* Ag₇Al in P4/mmm, #123: r2SCAN computed electronic band gap 0.0 eV